First-principles data

With PBEsol on HSE06 geometries, we obtain for Mg on In's site next to N on O's site in bixbyite In2O3 [Ia-3] (charge +1, spin 1/2, on the In site with 6 O at a mean 2.19 Å, about C1 symmetry, nucleus: In with 5 O at 2.08 to 2.20 Å, 3.06 Å from the atom with the most spin) (remark: the isotropic part lacks core polarization) a Fermi contact hyperfine parameter a of ¹¹⁵In of -9.57 MHz and a ¹¹⁵In anisotropic HF coupling A_aniso (A∥ = A_iso + 2A_aniso) of 1.59 MHz.
With r²SCAN on HSE06 geometries, we obtain for Na substituting for In (Na_{In}) in zinc-blende indium monophosphide (charge -1, spin 1/2, about C3v symmetry, nucleus: In with 4 P at 2.55 to 2.56 Å, 4.52 Å from the atom with the most spin, mean of 3 alike) (remark: the isotropic part lacks core polarization; in a test radical the isotropic part was over 25% off the all-electron value) a Fermi contact hyperfine parameter a of ¹¹⁵In of -16.8 MHz and a ¹¹⁵In anisotropic HF coupling A_aniso (A∥ = A_iso + 2A_aniso) of -0.64 MHz.
Calculations on the In-S pair (In_{Si}–S_{Si}) in elemental silicon-I (charge 0, spin 1/2, about C3v symmetry, nucleus: In with 3 Si at 2.52 Å and 1 S at 2.69 Å, part of the defect, 3.99 Å from the atom with the most spin) with HSE06 (remark: probably depends on the cell's size; the isotropic part lacks core polarization) yield a Fermi contact hyperfine parameter a of ¹¹⁵In of 14.1 MHz and a ¹¹⁵In anisotropic HF coupling A_aniso (A∥ = A_iso + 2A_aniso) of 5.62 MHz.
With DD-PBE0 on HSE06 geometries, we obtain for the In-S pair (In_{Ge}–S_{Ge}) in diamond-cubic germanium (at the measured lattice, charge 0, spin 1/2, about C3v symmetry, nucleus: In with 3 Ge at 2.56 Å and 1 S at 2.65 Å, part of the defect, 4.03 Å from the atom with the most spin) (remark: the cell is far too small for this state; sensitive to the k-mesh; rough, as it's sensitive to the k-mesh; the isotropic part lacks core polarization) a Fermi contact hyperfine parameter a of ¹¹⁵In of 40.9 MHz and a ¹¹⁵In anisotropic HF coupling A_aniso (A∥ = A_iso + 2A_aniso) of 1.71 MHz.
Calculations on W on In's site next to a vacancy of Zn in InGaZnO4 [P2/m] (Ga and Zn ordered in rows, charge 0, spin 1/2, on the In site with 6 O at a mean 2.19 Å, about C1 symmetry, nucleus: In with 6 O at 2.16 to 2.21 Å, 3.48 Å from the atom with the most spin) with r²SCAN on HSE06 geometries (remark: sensitive to the k-mesh; rough, as it's sensitive to the k-mesh; the isotropic part lacks core polarization) yield a Fermi contact hyperfine parameter a of ¹¹⁵In of 143 MHz and a ¹¹⁵In anisotropic HF coupling A_aniso (A∥ = A_iso + 2A_aniso) of 1.94 MHz.